## Ir6NbTi5 in Immm, (1 0 0) facet
DFT (r2SCAN) results
surface energy γ: 2.72 J/m^2